Calculated properties

| formula | space group | system | method | remark | result |
|---|---|---|---|---|---|
| CuSnO2 | P4mm, no. 99 | sheet, 3L | PBE+D3(BJ) | - | mean distance to the closest neighbouring atom 2.021 angstrom; distance between the outermost atomic planes 10.22 angstrom; average interlayer spacing 4.340 angstrom |
| HfNbC2 | Pmmm, no. 47 | substitutional Ti impurity at the Hf site, +0.8% biaxial strain in the (100) plane (cubic {110}), 1 in 8 substituted | LDA | - | N(E) within ~0.4 eV of E_F 0.294 states/eV per atom |
| ZrSnSe4 | P2/m, no. 10 | - | PBE+D3(BJ) | without LO-TO splitting | maximum zone-center phonon frequency (no LO-TO splitting) 244 1/cm |
| PtNiGe2 | Pmn2_1, no. 31 | (010) surface, film thickness 11.2 Å | PBE | - | electron work function 4.65 eV |
| MgCdZn2O4 | I4/mmm | - | PBEsol | - | ΔE_f -1.60 eV per atom |
| GaAl7As8 | P-4m2, no. 115 | substitutional Si impurity at the Al site (site 3 of 3), substituted fraction x = 1/14 | r2SCAN | - | lattice parameter along the a axis 8.037 angstrom; cell length c 5.639 angstrom; ⟨d⟩ from the doped site to its 4 NNs 2.404 angstrom; volume change per atom -0.448 % |
| In2GaP3 | Imm2, no. 44 | (010) surface, film thickness 12.1 Å | PBEsol | - | calculated band gap E_g 1.13 eV |
| Ga3AlP4 | P-4m2 | neutral F interstitial, 32-atom cell, from the pure elements | PBE | - | formation enthalpy -1.76 eV |